PBEsol+D3(BJ) run on Mg2Cd2SeS3 (#1) (remark: doubtful: it includes the strain energy of another functional's geometry) finished: energy of mixing from MgCdSe2 and MgCdS2 in the Pc structure = 13.56 meV/atom